Calculated properties

compound, symmetry, theory, magnetic moment [μB/atom]
Pt₄Rh₃V₂, No. 12, r2SCAN meta-GGA, 0.1
AlNi₄Sc₂Ge₃, No. 115, r2SCAN meta-GGA, 0.0
Cs3Na2NpCl9, P-3m1, r2SCAN+U, 0.2
C₂₄H₂₄MnN₆O₄, No. 2, r2SCAN+rVV10, 0.0
Th3AmO8, R-3m, r2SCAN meta-GGA, 0.0
FeZr₂P₂, No. 12, r2SCAN meta-GGA, 0.0
TlAg2UCl8, P-1, r2SCAN+U, 0.1
Cr₆ScP₄, No. 187, r2SCAN meta-GGA, 0.0
NiV₅, No. 65, r2SCAN meta-GGA, 0.0
Pt₂RuNi, No. 47, r2SCAN meta-GGA, 0.0
Y2CrPt3Si4, P-4m2, r2SCAN meta-GGA, 0.0
IrTiCaO₆, No. 163, r2SCAN meta-GGA, 0.0
Cu₃Cr₄Sc₂C₃, No. 15, r2SCAN meta-GGA, 0.0
In₅MgSc₄, No. 123, r2SCAN meta-GGA, 0.0
Mn₃PbBr₈, No. 166, r2SCAN+U+rVV10, 0.0
NiCuIO₆, No. 102, r2SCAN meta-GGA, 0.0
Ir₂MgBa₃O₉, No. 194, r2SCAN meta-GGA, 0.0
CoLa₂O₅, No. 62, r2SCAN+U, 0.0
Pt₃Co₂V₃, No. 47, r2SCAN meta-GGA, 0.0
ZnNi₁₄Cr, No. 123, r2SCAN meta-GGA, 0.3
BiIrSr₄, No. 15, r2SCAN meta-GGA, 0.0
PuCe₃N₆, No. 2, r2SCAN meta-GGA, 0.2
NaPb2NpBr8, P2/m, r2SCAN+rVV10, 0.3
Al₁₂FeMg₁₆, No. 160, r2SCAN meta-GGA, 0.1